Computed values

ScAl7N8 in Cm, Ir on Al's site, an ordered alloy, on the 2a site with 4 N neighbours at a mean 1.91 Å / r2SCAN with HSE06 band edges (remark: a charge may not be stable) / lowest stable charge: -4 e
a shorted capacitor of polar (Pca21) Hf0.5Zr0.5O2 (001) between Ti-ended TiN(111) electrodes, 8 cation planes thick, ordered alloy, rock-salt TiN strained to fit the film, abrupt single-domain model, polarization counted from cubic fluorite, polarized from bottom to top, with one added O atom between cation planes 5 and 6 from the bottom, one per 79 Å², neutral cell / spin-polarized r2SCAN+rVV10 on geometries relaxed without spin (remark: not checked against measurements; the added atom left the layer that it was put in; the film became distorted at an interface) / formation energy of the added O (relative to O2 at 0 K, uncorrected): -4.93 eV
aqueous-phase HF$_{2}$⁻-induced Zn–O cleavage of Zn(OH)(H$_{2}$O)$_{2}$–OIn(OH)$_{2}$(H$_{2}$O) (a cluster representing an oxide of In, Ga, Zn or Sn, such as IGZO or ITO), plus 3 explicit H2O, etchant conc. 1 M, route beginning with attachment of the incoming group to the metal / r2SCAN-D4/SMD//B3LYP-D4 (remark: this method missed its lab check; includes the metal's uptake of water; the metal may hold too few waters; forms with a further bridge, which can be much lower, were left out) / Gibbs energy of the first transition state relative to the separated reactants (Zn-F forms, 25 °C): -23.3 kJ/mol / Gibbs energy of the intermediate relative to the separated reactants (with the bond whole and a new group other than water on the metal, 25 °C): -52.1 kJ/mol / Gibbs energy of the second transition state relative to the separated reactants (Zn-O breaks, 25 °C): -25.1 kJ/mol / Gibbs energy of the product complex relative to the separated reactants (25 °C): -40.1 kJ/mol
amorphous phase of In-Ga-Zn-O with 5:1:6 cation stoichiometry, O atom (bonded to 2 In, 1 Ga and 1 Zn at 1.86 to 2.48 Å), pristine, quenched model 7 / r2SCAN with semicore states (remark: such values missed their lab check; a learned potential made the glass) / quadrupole coupling C_Q of ¹⁷O: 2.84 MHz
cleavage of WOF$_{4}$* into WOF$_{3}$* + F* on a tetragonal WSi$_{2}$(112) slab terminated by Si and pre-covered by 4.8 CH$_{3}$ per nm², 1.24 nm² of surface per periodic cell / RPBE//rev-vdW-DF2 (remark: the layer rearranges into a higher form than its reference, and a lower one may exist) / activation barrier from the adsorbed reactant: 2.09 eV / energy of the transition state relative to the gas-phase reactant: 2.13 eV
[TiO(C$_{2}$H$_{3}$NO$_{2}$)(OH)$_{2}$]²⁻(aq), distorted square pyramidal, singlet, ligand bound by 1 O on N and 1 carbonyl O; ligand, in any protonation state: acetohydroxamate / ωB97M-V/SMD//B3LYP-D4 with no outer waters / Wiberg bond order from Ti to the ligand's O on N: 0.60 / Wiberg bond order from Ti to the ligand's carbonyl O: 0.43 / Wiberg bond order from Ti to oxo: 1.62 / lowest Wiberg bond order from Ti to hydroxide: 0.64 / highest Wiberg bond order from Ti to hydroxide: 0.71
rock salt AlN with B on 8.33% of the cation sites and Gd on 8.33% of the cation sites, stress-free, one quasi-random Al40B4Gd4N48 cell / r2SCAN+rVV10 / volume per cation site: 18.13 Å³
surface reaction CH$_{4}$(a) → CH$_{3}$(a) + H(a) on Ir(211) at a pre-existing CH$_{3}$ coverage of 8.2 nm⁻², 1.09 nm² of surface per periodic cell / rev-vdW-DF2 (remark: not checked against measurements) / reaction energy (each species adsorbed separately): 0.73 eV
diamond cubic Si in Fd$\bar{3}$m, S$_\text{Si}$–Ni$_\text{i}$ center, charge +1, spin 1/2, about C1 symmetry, nucleus: Ni with 1 S at 2.22 Å and 5 Si at 2.28 to 2.57 Å, part of the defect and with the most spin / DD-PBE0 on HSE06 geometries (remark: not checked against measurements) / quadrupole coupling eQVzz/h of ⁶¹Ni: -9.91 MHz
monoclinic ZrO2 in P21/c, Ge on Zr's site next to Ge on Zr's site, charge -2 / r2SCAN meta-GGA (remark: such values missed their lab check) / initial-state O 1s binding-energy shift from the perfect crystal (one atom 1.3 Å from the defect's centre): -0.41 eV / initial-state O 1s binding-energy shift from the perfect crystal (one atom 2.0 Å from the defect's centre): -0.02 eV / initial-state O 1s binding-energy shift from the perfect crystal (one atom 2.3 Å from the defect's centre): -0.18 eV / initial-state O 1s binding-energy shift from the perfect crystal (one atom 2.4 Å from the defect's centre): -0.21 eV / initial-state O 1s binding-energy shift from the perfect crystal (one atom 2.9 Å from the defect's centre): -0.39 eV / initial-state O 1s binding-energy shift from the perfect crystal (one atom 3.0 Å from the defect's centre): -0.05 eV
NNb in P$\bar{6}$m2, vacancy-assisted Ni migration, replacing niobium, with a niobium-site vacancy as its partner / optB86b-vdW on r2SCAN geometries (remark: not checked against measurements; activation energies built on it missed their lab check) / migration barrier (within the (001) plane): 2.64 eV / upper bound on the migration barrier (in all three dimensions): 3.48 eV / top of the highest hop in which the guest moves (above the lowest guest-vacancy pair): 1.42 eV
rutile O$_{2}$Sn, Zn$_\text{Sn}$ center, charge +1, spin 3/2, about Cs symmetry, nucleus: Sn with 6 O at 2.06 to 2.09 Å, 4.24 Å from the atom with the most spin, mean of 2 alike / HSE06 hybrid DFT (remark: a lower, rearranged state exists) / net spin on the atom (in its Voronoi cell): 0.000 electrons / net d spin on the atom (in its PAW sphere): 0.001 electrons
pre-reaction complex of the gas-phase insertion WOCl$_{4}$ + SiHCl → WO(SiHCl$_{2}$)Cl$_{3}$, spin singlet / ωB97M-V//ωB97X-D3(BJ) (remark: not checked against measurements) / enthalpy at 298 K relative to the separated reactants: -68.1 kJ/mol
CaO in Fm$\bar{3}$m, (001)[110] shear loading, all other σ$_{ij}$ = 0 / r2SCAN meta-GGA / strain normal to the plane (at 21% shear strain): 1.2 % / strain normal to the plane (at 24.5% shear strain): 1.7 % / strain normal to the plane (at 28% shear strain): 2.1 % / strain normal to the plane (at 31.5% shear strain): 2.6 %
gas-phase ligand exchange Ni(acac)2 + Al(CH3)3 → Ni(acac)(CH3) + Al(acac)(CH3)2, acac: acetylacetonate / ωB97X-D3(BJ) (remark: a ground state's spin is unsure) / Ni-O distance (reacting bond in the first reactant): 1.93 Å / Ni-O Mayer bond order (reacting bond in the first reactant): 1.03 / Hirshfeld charge on the Ni in the first reactant: 0.42 e
one adsorbed Re atom on an Mo(110) substrate, without surface reaction / RPBE (remark: the same calculation in r2SCAN+rVV10 missed its lab check) / binding energy against the free atom (positive if bound): 5.87 eV
bilayer of GaSe-type Ga2SSe (S-Ga-Ga-Se from the bottom) on HfS2 in AbC BccB stacking, stacking sequence read from the bottom up, capital letters denote anions, lattice-matched by strain / rev-vdW-DF2 with spin-orbit coupling (remark: not checked against measurements) / valence band maximum relative to the vacuum above (at Γ): -5.940 eV / share of the valence band maximum on layer 1 from the bottom: 0.00 % / share of the valence band maximum on layer 2 from the bottom: 100 % / conduction band minimum relative to the vacuum above (at M): -5.045 eV / share of the conduction band minimum on layer 1 from the bottom: 99 % / share of the conduction band minimum on layer 2 from the bottom: 1 %
the reaction Co(acac)3* → Co(CH3C(O)CHC(CH2)O)(acac)2* + H* on Co/Si-terminated CoSi(100) precovered with 1.3 acac per nm², 1.56 nm² cell, acac: acetylacetonate / rev-vdW-DF2 (remark: this method missed its lab check on clean surfaces' barriers; it binds differently on the clean surface) / energy of the transition state less that on the clean surface, both relative to the gas: 1.33 eV
Sn-doped polar orthorhombic ZrO$_{2}$ (Pca2₁) with Sn on 6.25% of cation sites, (111) film, in-plane biaxial strain -2%, a single quasi-random Zr$_{30}$Sn$_{2}$O$_{64}$ configuration / HSE06 on r2SCAN+rVV10 geometries (remark: not checked against measurements) / computed band gap (counting any defect levels): 5.39 eV
zinc-blende GaSb, Ga$_\text{Sb}$ center, total magnetic moment 1 μB for q = -1 and 0 μB for q = -2 / HSE06 + one-dimensional multiphonon theory (remark: depends on the cell's size; other routes probably dominate; such values missed their lab check badly, and real capture can be far faster) / direct multiphonon capture cross-section at 300 K (electron capture at charge -1): 3.5e-21 cm² / direct multiphonon capture cross-section at 150 K (electron capture at charge -1): 6e-24 cm² / direct multiphonon capture cross-section at 450 K (electron capture at charge -1): 5e-20 cm² / direct multiphonon capture coefficient at 300 K (electron capture at charge -1): 2.2e-13 cm³/s / activation energy of the capture cross-section near 300 K (electron capture at charge -1): 0.20 eV
GaInO$_{4}$Zn in P2/m, Li$_\text{Zn}$–Li$_\text{Zn}$ center, cation-ordered structure, total magnetic moment 1 μB for q = -1 and 0 μB for q = -2 / DD-r2SCAN (remark: the pair isn't bound at some charges) / transition level above valence band (-1/-2): 1.94 eV / transition level below conduction band (-1/-2): 2.14 eV
single Mg_Si substitutional defect in the first atomic layer of tetragonal MoSi$_{2}$(110) with mixed Mo/Si termination / rev-vdW-DF2 / height of Mg above the clean surface's top atoms: 0.61 Å / displacement of Mg from the lattice site: 0.61 Å / distance from Mg to the nearest Si: 2.63 Å / distance from Mg to the nearest Mo: 2.82 Å / Bader charge of Mg: 1.43 e / largest displacement of a host atom: 0.13 Å
aqueous cleavage of the Si-N bond of Si(OPO(OH)2)(OH)2-NHSiH3 (a cluster model of nitride in phosphoric acid) by HF with HCl, 3 extra explicit H2O, [preassociated etchant] = 1 M, associative mechanism / PBE0-D3(BJ)/SMD//B3LYP-D4 (remark: this method missed its lab check; ωB97M-V's Si-N barriers are far below those from measured etch rates) / Gibbs energy barrier at 25 °C (largest rise from the reactants or any minimum reached first): 22.3 kJ/mol / log10 of the Eyring rate per bond in s⁻¹ (25 °C, 1 mol/L of preassociated etchant): 8.9
indium zinc oxide (amorphous, 1 In per 3 Zn), O atom (neighbours Zn at 1.97 Å (which has 4 O), Zn at 2.11 Å (4 O), In at 2.18 Å (5 O), In at 2.26 Å (6 O); 2.54 Å from the defect) at interstitial H (charge -1; as H on metal; nearest metals Zn at 1.6 Å, In at 1.9 Å, Zn at 2.4 Å, Zn at 3.1 Å and Zn at 3.4 Å) / LAK ΔSCF on r2SCAN geometries (remark: not checked against measurements; a learned potential made the glass; usually not the lowest form at this charge; without the cell's charged background, about 0.2 eV higher per unit of positive charge) / core-level O 1s binding-energy shift (relative to its element's mean in the defect-free film): -0.79 eV